tetragonal Mg₃ZnO₄ (P4/mmm), under 20 GPa pressure
functional: DFT-LDA
V/N: 8.4 Å3/atom

Hf3V2N5 (Immm)
functional: GGA-PBEsol
remark: doubtful
magnetization M: 0.05 Bohr magnetons per atom

tetragonal CrCoAs (P4/nmm), biaxially strained by +1.5% in the (001) plane
functional: DFT-LDA
lattice strain perpendicular to the (001) planes: -0.934 %

rock-salt barium monoxide (Fm3̄m)
functional: PET-MAD-S 1.6 (machine-learned potential)
longitudinal wave velocity of the polycrystalline aggregate: 4.629 km/s
shear sound speed (polycrystalline): 2.615 km/s
Debye characteristic temperature from elastic data: 312.6 K
measured: longitudinal speed of sound 4.523 km/s (rock salt, 298 K, adiabatic, Hill average of single-crystal constants, ultrasonic pulse), transverse speed of sound 2.473 km/s (rock salt, 280 K, adiabatic, Hill average of single-crystal constants, ultrasonic pulse), Debye temperature 291.6 K (rock salt, 298 K, from elastic constants, Hill average of single-crystal constants)